DFT results

Compound  Symmetry  System  Method  Result  experimental value
ZrHf₂C₃  I4/mmm  -  optB86b-vdW  average volume per atom 12.6 A^3/atom  -
Zr₂SnBaO₆  Pmm2  -  DFT (PBE)  average volume per atom 15.1 A^3/atom  -
CdCsI₂Br  Pmmm  -1.2% [010] uniaxial strain  DFT (PBEsol)  computed smallest valence-to-conduction band gap at the same k-point 1.387 eV  -
Li2O  Fm-3m  at 1.5 GPa  HSE06@PBE  computed Eg 6.71 eV  Li2O (Fm-3m) at ambient pressure: band gap = 8.0 eV (single crystal)